Calculated properties

ErDy₂SmN₄ (space group P2/m, no. 10) was studied in HSE (remark: 4f levels left out), where its calculated band gap equals 0.79 eV.